## amorphous InGaZnO4 of low density (4.75 g/cm³), Zn atom (with a share of the trapped electrons; neighbours O at 1.91, 2.00 and 2.12 Å; nearest metal In at 2.63 Å; 4.03 Å from the defect) at interstitial H (charge -1; as a hydroxyl; nearest metals Zn at 2.4 Å, In at 2.7 Å, Ga at 3.0 Å, Zn at 3.4 Å and Zn at 4.0 Å)
r2SCAN results
remark: not checked against measurements; a learned potential made the glass; metals trap two of the electrons, and in HSE06 such forms are almost never as stable as charge +1; includes a lasting rearrangement of the glass; without the cell's charged background, about 0.2 eV higher per unit of positive charge; with the core hole its sign may differ
initial-state Zn 1s binding energy relative to the average for zinc in the defect-free film: 0.48 eV
initial-state chemical shift of the Zn 1s XPS binding energy from the same atom's defect-free value: 1.21 eV